Simulation summary

Q: What does r2SCAN give for a neutral Te vacancy (site 1 of 2) in a sheet of Ta2Te2Se (30-atom cell)?
A: The geometric thickness (center to center of the outermost atoms) is 4.533 Å, the average outward displacement of the defect's nearest neighbors is -0.004 Å and the maximum displacement of a host atom from its unrelaxed position is 0.215 Å.

Q: What does r2SCAN give for a neutral V$_{\mathrm{Bi}}$ center (next to 2 S and 4 Te) in a sheet of Bi$_{2}$Sb$_{2}$STe$_{5}$ (simulation box of 20 atoms)?
A: The geometric thickness (center to center of the outermost atoms) is 7.638 Å.

Q: What does r2SCAN give for a neutral V$_{\mathrm{Se}}$ center in a sheet of Pd$_{5}$SnSe$_{2}$ (simulation box of 32 atoms)?
A: The geometric thickness (center to center of the outermost atoms) is 6.947 Å, the average outward displacement of the defect's nearest neighbors is -0.023 Å and the maximum displacement of a host atom from its unrelaxed position is 0.051 Å.

Task: estimate the r2SCAN result for a neutral V$_{\mathrm{Mn}}$ center in a sheet of Mn$_{2}$GeI$_{6}$ (simulation box of 36 atoms) (remark: not the ground state).
Answer: geometric thickness (center to center of the outermost atoms) 3.349 Å, average outward displacement of the defect's nearest neighbors 0.084 Å and maximum displacement of a host atom from its unrelaxed position 0.174 Å

Task: estimate the PBEsol result for a neutral V$_{\mathrm{Br}}$ center (next to 2 Ge and 1 Pb) in a sheet of PbGe$_{2}$Br$_{6}$ (simulation box of 27 atoms).
Answer: geometric thickness (center to center of the outermost atoms) 3.472 Å, average outward displacement of the defect's nearest neighbors -0.170 Å and maximum displacement of a host atom from its unrelaxed position 0.314 Å

Q: What does r2SCAN give for an As$_{\mathrm{S}}$ center (site 2 of 3) in a sheet of WMoS$_{3}$Se (doped with 8.33% arsenic)?
A: The geometric thickness (center to center of the outermost atoms) is 3.477 Å, the doped-site bond distance d$_{avg}$, averaged over the 3 nearest neighbours is 2.558 Å and the change in the in-plane area per atom is 1.044 %.

Task: estimate the HSE06 result for a neutral Te vacancy in a sheet of WSTe (48-atom cell).
Answer: geometric thickness (center to center of the outermost atoms) 3.600 Å, average outward displacement of the defect's nearest neighbors -0.072 Å and maximum displacement of a host atom from its unrelaxed position 0.200 Å

Task: estimate the PBEsol result for a neutral vanadium-on-Se antisite defect in a sheet of VSe$_{2}$ (simulation box of 36 atoms).
Answer: geometric thickness (center to center of the outermost atoms) 3.290 Å, average outward displacement of the defect's nearest neighbors 0.294 Å and maximum displacement of a host atom from its unrelaxed position 0.314 Å

Q: What does r2SCAN give for a neutral V$_{\mathrm{Te}}$ center (next to 4 Zr) in a sheet of ZrTe$_{3}$ (simulation box of 32 atoms)?
A: The geometric thickness (center to center of the outermost atoms) is 6.851 Å, the average outward displacement of the defect's nearest neighbors is 0.188 Å and the maximum displacement of a host atom from its unrelaxed position is 0.215 Å.

Q: What does PBEsol give for a film with its surfaces parallel to the (001) planes of Sr$_{2}$NF (thickness ~13 Å, H replacing the outermost F atoms)?
A: The geometric thickness (center to center of the outermost atoms) is 10.70 Å and the separation between a replacement atom and the closest atom in the rest of the thin film is 2.710 Å.

Q: What does HSE06 give for a Te$_{\mathrm{S}}$ center (next to 1 Sb) in a sheet of SbS$_{2}$ (substituted fraction x = 1/20)?
A: The geometric thickness (center to center of the outermost atoms) is 2.823 Å and the average distance from the dopant site to its nearest neighbor is 2.748 Å.

Q: What does HSE06 give for a neutral V$_{\mathrm{O}}$ center (next to 3 Pd) in a sheet of Pd$_{2}$GeO$_{6}$ (simulation box of 27 atoms)?
A: The geometric thickness (center to center of the outermost atoms) is 1.985 Å, the average outward displacement of the defect's nearest neighbors is -0.031 Å and the maximum displacement of a host atom from its unrelaxed position is 0.071 Å.

Q: What does r2SCAN give for a neutral V$_{\mathrm{Hf}}$ center in a sheet of Ag$_{2}$HfCl$_{6}$ (simulation box of 36 atoms)?
A: The geometric thickness (center to center of the outermost atoms) is 3.299 Å, the average outward displacement of the defect's nearest neighbors is 0.239 Å and the maximum displacement of a host atom from its unrelaxed position is 0.412 Å.

Task: estimate the HSE06 result for a neutral Te vacancy (next to 3 In) in a sheet of InSbSeTe2 (35-atom cell).
Answer: geometric thickness (center to center of the outermost atoms) 6.845 Å, average outward displacement of the defect's nearest neighbors 0.390 Å and maximum displacement of a host atom from its unrelaxed position 0.407 Å

Task: estimate the r2SCAN result for a Br$_{\mathrm{S}}$ center in a sheet of HfSTe (doped with 25% bromine).
Answer: geometric thickness (center to center of the outermost atoms) 3.707 Å, doped-site bond distance d$_{avg}$, averaged over the 3 nearest neighbours 2.794 Å and change in the in-plane area per atom -0.267 %

Q: What does r2SCAN give for a neutral V$_{\mathrm{Bi}}$ center (site 1 of 2) in a sheet of Bi$_{2}$O$_{2}$BrI (simulation box of 24 atoms)?
A: The geometric thickness (center to center of the outermost atoms) is 6.422 Å, the average outward displacement of the defect's nearest neighbors is 0.250 Å and the maximum displacement of a host atom from its unrelaxed position is 0.457 Å.